DFT results

Crystal & Symmetry & Functional & High-frequency dielectric constant & Optical index n & Double refraction & Below-gap reflectance & High-frequency polarizability α$_{∞}$ [Å³ per formula unit] \\
\hline
double perovskite NbInSr$_{2}$O$_{6}$ & P2$_{1}$/c & DFT-HSE06 & 4.11 & 2.03 & 0.008 & 0.115 & 16.3 \\